First-principles data

formula; space group; system; method; remark; surface energy [J/m2]
CdS2; Pbca; (106) surface; r²SCAN+rVV10; -; 0.57
Ga2BAs3; Cmc21; (010) surface; r²SCAN; -; 0.70
Ca2F6Th; P63/mmc; (11-23) surface; r²SCAN+rVV10; may be polar; 0.75
Ba2O6PbTi; Fm-3m; (311) surface; r²SCAN; -; 0.99
Ga5La3O14Si; P3; (2-1-11) surface; r²SCAN; -; 1.09
O6Si2Ti; P43212; (100) surface; r²SCAN; -; 1.42
AlBe4CuO6; P63/mmc; (11-23) surface; GGA-PBEsol; may be polar; 1.92
Ba4Ca4F19H5Sr4; C2; (314) surface; r²SCAN; -; 0.57
F6In2Si; Fm-3m; (111) surface; r²SCAN+rVV10; -; 0.16
Ac3BiC; Pnma; (103) surface; r²SCAN; -; 0.61
La2O5Se2TaY; Cmcm; (010) surface; r²SCAN; -; 0.28
Pd2YZr; Amm2; (110) surface; r²SCAN; -; 1.31
ZrOsP; P-62m; (20-21) surface; r²SCAN; -; 1.89
C20GeN40Zn19; P1; (1-10) surface; r²SCAN; -; 0.37
AsCl3Cs4; P21; (101) surface; r²SCAN+rVV10; -; 0.20
AlCoMgO4; P4122; (110) surface, no spin; r²SCAN; -; 1.51
C8CuHf10S4; P2/m; (001) surface; r²SCAN; -; 0.45
Bi2Nb2Ni8Tl; I4/mmm; (001) surface, no spin; r²SCAN; -; 0.23
BaSrGe3; Cmcm; (131) surface; r²SCAN; -; 0.52
InLuO6Sr3; R-3c; (10-10) surface; r²SCAN; -; 1.18
K2OPt2S7V2; Pmn21; (110) surface; r²SCAN+rVV10; -; 0.80
Li3In3SiTe4Se4; Pc; (10-1) surface; r²SCAN+rVV10; -; 0.43
TiTe2; R-3m; (0001) surface; r²SCAN+rVV10; -; 0.17
Cu5NaO12V2; Pn-3; (110) surface; r²SCAN; -; 0.69
Cr4Mn4Mo4Si23; C2; (26-1) surface, no spin; r²SCAN; may be polar; 2.05
Ga2GeNb2Si; Amm2; (113) surface; r²SCAN; -; 1.61
Nb2O3; P4/mmm; (110) surface; r²SCAN; -; 0.85
Zn2I3F; Cmc21; (001) surface; r²SCAN; -; 0.06
orthorhombic InLaO3; -; (121) surface; r²SCAN; -; 1.16
InMgS4Y; P4122; (211) surface; r²SCAN+rVV10; -; 0.79
GaNiSn; Cmce; (210) surface, no spin; r²SCAN; -; 0.84
berlinite-type BO4P; -; (11-24) surface; r²SCAN; -; 1.04